Simulation summary

interstitial H near the interface of nitrided SiO2 on 4H-SiC(11-20), 3.8 Å into the 4H-SiC from interface 2, bonded to 1 C + 1 Si at charge +1, bonded to 3 Si at charge -1; HSE06 (remark: one site in one model); total spin magnetization in charge state 0: 1 μ_B; net atomic charge on the H atom from IAO population analysis, charge state 0: 0.02 e; Hirshfeld spin moment of the H atom carrying the most spin, charge state 0: 0.28 μ_B
O vacancy with added N near the amorphous SiO2/amorphous InGaZnO4 interface (model 2), 0.5 Å into the amorphous InGaZnO4 from interface 1; HSE06 (remark: one site in one model); total spin magnetization in charge state +2: 1 μ_B; shortest bond length of the N atom, to O, charge state +2: 1.416 Å; net atomic charge on the N atom from IAO population analysis, charge state +2: -0.50 e; Hirshfeld spin moment of the N atom carrying the most spin, charge state +2: 0.63 μ_B